First-principles data

Pb₂Si₅C [No. 156] / DFT-r2SCAN / density 5.412 g/cm³ / mean distance to the nearest neighbour 2.282 Å / lattice constant a 3.891 Å / lattice constant c 13.26 Å / mean distance from the Pb site to its 4 nearest neighbours 2.597 Å
Pt₂PdSi₂ (platinum palladium silicide) [No. 127] / DFT-r2SCAN / density 12.75 g/cm³ / mean distance to the nearest neighbour 2.532 Å / lattice constant a 6.864 Å / lattice constant c 3.056 Å / mean distance from the Pt site to its 13 nearest neighbours 2.788 Å
Zr₄Pd₇Ge₆ (zirconium palladium germanide) [No. 229] / DFT-PBEsol / density 9.238 g/cm³ / mean distance to the nearest neighbour 2.645 Å / lattice constant a 8.221 Å / mean distance from the Pd site to its first shell of neighbours 2.575 Å
Bi₄Zr₃O₁₂ (bismuth zirconium oxide) [No. 139] / r2SCAN+D3(BJ) / density 8.059 g/cm³ / mean distance to the nearest neighbour 2.133 Å / lattice constant a 3.988 Å / lattice constant c 33.73 Å / mean distance from the Zr site to its first shell of neighbours 2.036 Å